Computed values

Q: What does PBEsol give for CuPt-ordered Ga2AsSb (space group R3m)?
A: The unit-cell parameter a is 4.166 Å, the c is 20.43 Å, the density is 5.452 g/cm³ and the average nearest-neighbour interatomic distance is 2.503 Å.

Task: estimate the PBE result for Ru$_2$TaTi (space group #225).
Answer: unit-cell parameter a 6.258 Å, density 11.68 g/cm³ and average nearest-neighbour interatomic distance 2.710 Å

Q: What does Stillinger-Weber (force field) give for Cd$_4$SSe$_2$Te (space group #6) (+1.5% biaxial strain in the (010) plane)?
A: The E$_{strain}$ is 3.990 meV atom⁻¹ and the half-trace of the in-plane stress tensor (compression negative) is 1.463 GPa.

Task: estimate the PBE+D3(BJ) result for CdGeO2Br2 (space group Pmm2) (at 6 GPa).
Answer: largest Cd–ligand distance in the first coordination shell 2.174 Å and change in cell volume -9.971 %

Q: What does PBEsol give for BaFH (space group #216)?
A: The bulk elastic modulus is 46 GPa.

Q: What does Stillinger-Weber (force field) give for S$_2$Se$_2$TeZn$_5$ (space group #160) (+0.8% biaxial strain in the (0001) plane)?
A: The E$_{strain}$ is 1.605 meV atom⁻¹ and the half-trace of the in-plane stress tensor (compression negative) is 1.388 GPa.

Q: What does MACE-MPA-0 (machine-learned potential) give for GaNbO$_6$Pb$_2$ (space group #123) (+0.5% biaxial strain in the (100) plane)?
A: The E$_{strain}$ is 0.580 meV atom⁻¹ and the half-trace of the in-plane stress tensor (compression negative) is 1.393 GPa.

Task: estimate the PBEsol result for ILa$_2$Mn$_2$ (space group #187) (+3% shear strain between [1-100] and [0001]).
Answer: computed band gap 0.0 eV